Computed values

## low-density amorphous InGaZnO4 (4.75 g/cm³), O atom (neighbours Ga at 1.83 Å (which has 3 O), In at 2.06 Å (6 O), In at 2.13 Å (5 O); 2.73 Å from the defect) at an O vacancy holding two H (charge 0; as two H on metals; the missing O was bonded to 1 In, 1 Ga and 1 Zn; nearest metals Ga at 2.0 Å, Zn at 2.2 Å, In at 2.2 Å, Ga at 3.0 Å and Zn at 3.7 Å)
HSE06 ΔSCF on r2SCAN geometries results
remark: not checked against measurements; a learned potential made the glass
core-level O 1s binding-energy shift (relative to its element's mean in the defect-free film): -0.39 eV

## the reaction Ru(PhEt)(chd)* → Ru(chd)* + PhEt* on Ru(0001) precovered with 1.3 PhEt per nm², 1.59 nm² cell, PhEt: ethylbenzene, chd: 1,3-cyclohexadiene
RPBE//rev-vdW-DF2 results
remark: any barrier to entering the layer is left out; the saddle is mainly another motion than the bond's breaking
energy of the transition state relative to the gas-phase reactant: 2.72 eV

## α-Al2O3(0001) surface without adsorbates, band of the Al-N stretch of N bonded to Al and two C (mixed with the motion of the slab's own bonds; one mode per cell) at the reacting site after the step SiMe3(NMe2) → SiMe3* + NMe2*, 1.4 nm² surface cell
r2SCAN+rVV10 results
remark: not checked against measurements; the product may have lower forms
infrared intensity (per cell, field normal to the surface): 9.9 km/mol

## t-Hf0.5Zr0.5O2 (001) slab in vacuum (P42/nmc, 6 cation layers), indexed using lattice parameters 3.6, 3.6 and 5.2 Å, Hf planes alternating with Zr planes, 2 additional peroxidic O per 26 Å² on each of the two surfaces
one-shot HSE06 on r2SCAN+rVV10 orbitals and geometries results
remark: not checked against measurements; the k-mesh can miss a band edge
ionisation energy (mean of both faces): 8.82 eV
electron affinity (mean of both faces): 3.94 eV
calculated band gap (counting any surface states): 4.88 eV

## the reaction Mo(NH2)F5* → Mo(NH2)F4* + F* on Mo/N-terminated β-Mo2N(001)
optB88-vdW//rev-vdW-DF2 results
remark: this method puts whole depositions too far uphill
reaction energy (each species adsorbed separately): -2.15 eV

## 4H-SiC/SiO2 heterostructure formed on the polar faces (model no. 4), C atom (bonded to 1 C at 1.64 Å and 3 Si at 1.90 to 1.93 Å; 2.6 Å from the defect's centre; 1.3 Å into the 4H-SiC from the interface at the Si face (0001) of 4H-SiC) at a regular C-C bond with added H (charge +1; 0.2 Å into the 4H-SiC from the interface at the Si face (0001) of 4H-SiC) in a stack
HSE06 ΔSCF results
remark: atoms' shifts narrowly missed their lab check; one small model of the interface; the passivant doesn't stay bonded at the defect
core-level C 1s binding-energy shift (relative to the same atom without the defect): 0.43 eV

## adsorbed (CH3)3CN on Si-terminated Mo3Si(110)
rev-vdW-DF2 results
shortest bond from adsorbate N to surface Si: 1.77 Å
shortest bond from adsorbate N to surface Mo: 2.17 Å
longest C-C bond length within the adsorbate: 1.54 Å
C-N bond length within the adsorbate: 1.50 Å

## clean Co(0001), ordered monolayer of the amine C4H11N (R-NH2 → RNH2*, R = butyl), grafting density 3.81 molecules/nm², 1 per simulation cell
rev-vdW-DF2 results
remark: this kind of calculation missed its lab check
monolayer thickness (from the uncoated surface's top atom to the molecules', not counting H): 5.1 Å

## beta-Ga2O3 (C2/m), N on O's site, charge 0, spin 1/2, on the O site with 3 Ga at a mean 1.87 Å, about Cs symmetry, nucleus: Ga with 6 O at 1.94 to 2.09 Å, 3.47 Å from the atom with the most spin
r2SCAN on HSE06 geometries results
remark: the isotropic part lacks core polarization; in a test radical the isotropic part was over 25% off the all-electron value
isotropic ⁶⁹Ga hyperfine coupling a: -5.83 MHz
axial ⁶⁹Ga hyperfine coupling b (A∥ = a + 2b): 0.37 MHz

## interstitial O in amorphous Ga-Zn oxide (Ga:Zn = 1:5), at a site where it rests at charge 0 as a peroxide ion, with O bonded to Zn at 1.97 Å, Zn at 2.26 Å, Zn at 2.31 Å, Zn at 2.35 Å, and O bonded to Zn at 2.01 Å, Zn at 2.16 Å
HISS results
remark: a learned potential made the glass; not checked against measurements, and a related check on crystals missed; one site in one model
transition level below conduction band (0/-2): 1.38 eV
transition level above valence band (0/-2): 2.03 eV

## zincblende Si0.5Ge0.5, interstitial carbon atom, ordered alloy, lowest-energy configuration for each charge state
HSE06 hybrid DFT results
remark: not checked against measurements
change in formation energy at a hydrostatic volume change of -1.5% (charge 0): 75 meV
change in formation energy at a hydrostatic volume change of +1.5% (charge 0): -74 meV
change in formation energy at -2% biaxial strain in the (001) plane in the most favourable orientation (charge 0): -235 meV
change in formation energy at +2% biaxial strain in the (001) plane in the most favourable orientation (charge 0): -357 meV
change in formation energy at -1% strain under uniaxial stress along [110] in the most favourable orientation (charge 0): -108 meV
change in formation energy at +1% strain under uniaxial stress along [110] in the most favourable orientation (charge 0): -80 meV

## dissociation of an isolated PbOCl molecule into PbO and Cl⁻ upon capture of a free electron
CCSD(T)//ωB97X-D3(BJ) results
remark: not checked against measurements
thermochemical threshold energy at 0 K: -1.88 eV

## α-cristobalite SiO2(101) with 4.9 single silanols per nm², C atom (in C12H31MoN4; bonded to 3 H and N; one of 4 alike) of the adsorbed product of the step O-H* + Mo(NtBu)2(NMe2)2 → O-Mo(NtBu)(NHtBu)(NMe2)2*, coverage 0.61 per nm²
PBEsol ΔSCF on r2SCAN+rVV10 geometries results
remark: not checked against measurements; the product may have lower forms
core-level C 1s binding-energy shift (relative to C bonded to 3 H and N in gaseous Mo(NtBu)2(NMe2)2): -0.18 eV

## gas-phase reaction Ir(Me-amd)3 + H2O → Ir(OH)(Me-amd)2 + HMe-amd, Me-amd: N,N'-dimethylacetamidinato
transition-state theory on PBE0-D3(BJ) results
remark: not checked against measurements; the saddle lies below the separated products; the barrier from the reactants' complex may be much higher
log10 of the rate per molecule in s⁻¹ under 100 Pa of the co-reactant (200 °C): -6.0
log10 of the rate per molecule in s⁻¹ under 100 Pa of the co-reactant (300 °C): -4.7
log10 of the rate per molecule in s⁻¹ under 100 Pa of the co-reactant (400 °C): -3.8

## CH2OH* → CHOH* + H* on Al/Ni-terminated NiAl(110)
rev-vdW-DF2 results
remark: this method missed its lab check
activation barrier from the adsorbed reactant: 0.77 eV

## antimony-doped wurtzite GaN (8.33% of cation sites), 0 GPa, one Ga44Sb4N48 quasirandom supercell, spatially uniform +P to −P switching through P6_3/mmc
DFT (PBEsol) results
remark: not checked against measurements
energy of the reversed state relative to the start, with the dopants left in place: 3.3 meV per formula unit
spontaneous polarization (half the charge switched along c): 130.7 μC/cm²

## CoSi2 (cobalt disilicide), open step along [11-2] on the (111) surface, unreconstructed fluorite lattice, single-height step modelled by a stepped (375) surface, terraces 9.4 Å across capped by a whole Si-Co-Si triple layer, third most favourable edge in PBEsol with chemical potentials halfway between their limits, 4-coordinate Co as the most undercoordinated atom, 1 Si atom missing per repeat compared with the bulk and terraces
DFT (PBEsol) results
lowering of the step energy by relaxation (per period): 165 meV
number of missing neighbours per period (within 2.76 Å, beyond the terraces'): 4
step period: 6.51 Å
step height: 3.07 Å

## reaction SeO(OH)2⁺(g) → Se(OH)2(g) + O⁺(g)
ωB97M-V//ωB97X-D3(BJ) results
remark: not checked against measurements
dissociation energy at 0 K: 7.33 eV

## Mo (Im-3m), N migration by the interstitial mechanism
r2SCAN meta-GGA results
remark: this method missed its lab check on diffusivities
migration barrier for diffusion in three dimensions (without zero-point energy): 0.82 eV
migration barrier for diffusion in three dimensions (with zero-point energy): 0.81 eV

## gas-phase reaction CuI2 → CuI + I
a collision-limit estimate on CCSD(T)//PBE0-D3(BJ) results
remark: not checked against measurements; spin-orbit coupling is treated only roughly; a large T1 diagnostic; the program warned about an electronic state
log10 of an upper bound on the high-pressure rate constant in s⁻¹ (200 °C): 0.4
log10 of an upper bound on the high-pressure rate constant in s⁻¹ (300 °C): 3.2
log10 of an upper bound on the high-pressure rate constant in s⁻¹ (400 °C): 5.1

## oxygen-deficient antipolar Pbca Hf0.5Zr0.5O2 with cation fractions of 6.25% La and 6.25% Y compensated by vacancies at 3.12% of the oxygen positions, relaxed lattice parameters and positions (zero stress), one Hf14Zr14La2Y2O62 SQS, no configurational averaging
r2SCAN+rVV10 results
effective coordination number of Y: 6.8
mean bond length of Y: 2.279 Å
effective coordination number of O: 3.3
mean bond length of O: 2.145 Å

## vacancy-compensated La-doped Pca2₁ Hf0.5Zr0.5O2, La on 6.25% of cation sites and vacancies on 1.56% of O sites, lattice-matched to the polar phase's (001) plane under +1% biaxial strain, own minimum-energy orientation, cation disorder from a single Hf15Zr15La2O63 SQS
r2SCAN+rVV10 results
mean Bader charge of La: 2.14 e
mean Bader charge of Hf: 2.73 e
mean Bader charge of Zr: 2.68 e
mean Bader charge of O: -1.36 e

## Ge(100)-(2×1), with one H on each dimer atom, etch step (*Ge)2(*GeH)GeH + HCl(g) → (*Ge)(*GeH)GeHCl + *GeH (HCl breaking the Ge-Ge back bond), 1.28 nm² cell
HSE06-D3(BJ)//r2SCAN+rVV10 with a ωB97M-V cluster correction results
remark: not checked against measurements
adsorption energy before reaction (negative if bound): -0.21 eV
reaction energy (from the separated reactants to the product): 0.14 eV

## substrate-free film of 11 cation planes cut parallel to (210) from a halite-type MgO crystal (Fm-3m), clean surface
r2SCAN+rVV10 results
remark: not checked against measurements; the k-mesh can miss a band edge
electron affinity (from the bulk band edge, mean of both faces): -0.07 eV

## gaseous SiH2(OH), name: dihydrido(hydroxo)silicon
ωB97X-D3(BJ) results
zero-point energy: 0.790 eV
lowest harmonic wavenumber: 266 cm-1
highest harmonic wavenumber: 3924 cm-1

## bare tetragonal W2N(001), of the β-Mo2N type, reaction RuO4 → RuO3* + O*, surface cell area 1.46 nm²
RPBE//r2SCAN+rVV10 results
remark: r2SCAN+rVV10 missed its lab check on barriers; a higher saddle may lie on the way; its electronic state is in doubt; other bonds change too; the saddle may be that of another motion; the slab has a lower form
activation barrier (from the adsorbed state): 1.12 eV
transition-state energy (relative to the separated reactants): -7.36 eV

## one Na atom on free-standing pristine monolayer 1T-TiS2, at the transition state for passing through
r2SCAN+rVV10 results
deformation energy of the sheet: 3.20 eV

## interstitial H in amorphous In-Ga-O with an In/Ga atomic ratio of 1/1, 180-atom cell, configuration 7
HSE06 hybrid DFT results
remark: a learned potential made the glass; the activation energy is too high, to judge by measurements
long-range migration barrier from the deepest site (charge +1): 1.72 eV

## silyl-transfer reaction HfF4 + SiH4 → Hf(SiH3)F3 + HF in the gas phase
transition-state theory with Eckart tunneling on CCSD(T)//ωB97X-D3(BJ) results
remark: not checked against measurements; its basis overbinds saddles with such heavy atoms, so the barrier is probably too low
log10 of the rate constant in cm³ molecule⁻¹ s⁻¹ (100 °C, high-pressure limit): -41.0
log10 of the rate constant in cm³ molecule⁻¹ s⁻¹ (200 °C, high-pressure limit): -34.8
log10 of the rate constant in cm³ molecule⁻¹ s⁻¹ (300 °C, high-pressure limit): -30.8
log10 of the rate constant in cm³ molecule⁻¹ s⁻¹ (400 °C, high-pressure limit): -27.9

## amorphous Ga-Zn oxide (Ga:Zn = 1:2), Zn atom (bonded to 4 O; 3.97 Å from the defect) (the lower in shift of 2 such) at an O vacancy holding one H (charge -1; as H on metal; the missing O was bonded to 2 Ga and 1 Zn; nearest metals Ga at 1.6 Å, Ga at 1.7 Å, Zn at 2.1 Å, Zn at 2.6 Å and Zn at 3.5 Å)
r2SCAN meta-GGA results
remark: not checked against measurements; a learned potential made the glass; metals trap two of the electrons, and in HSE06 such forms are almost never as stable as charge +1; without the cell's charged background, about 0.2 eV higher per unit of positive charge; with the core hole its sign may differ
initial-state Zn 1s binding-energy shift (relative to its element's mean in the defect-free film): -0.21 eV
initial-state Zn 1s binding-energy shift (relative to the same atom without the defect): -0.03 eV

## YPd2Si2 (I4/mmm, #139)
PBEsol + Boltzmann transport results
remark: the same calculation in r2SCAN missed its lab check
phonon-limited resistivity at 673 K (along a): 51.5 μΩ cm
phonon-limited resistivity at 673 K (along c): 22.1 μΩ cm
phonon-limited resistivity at 673 K (averaged over directions): 35.7 μΩ cm

## a Si dangling bond (backed by two Si and one O) with added F near the interface of SiO2 on Si(001), 1.3 Å into the Si from interface 1
r2SCAN meta-GGA results
remark: one site in one model; the site was built around H, so may be tight; a lower structure may be missing; not checked against measurements
binding energy (positive if bound) relative to a free F atom (charge 0 before and after): 6.33 eV
binding energy (positive if bound) relative to a free F atom (Fermi level at the VBM of Si): 6.33 eV
binding energy (positive if bound) relative to a free F atom (Fermi level at mid-gap of Si): 6.33 eV
binding energy (positive if bound) relative to a free F atom (Fermi level at the CBM of Si): 6.33 eV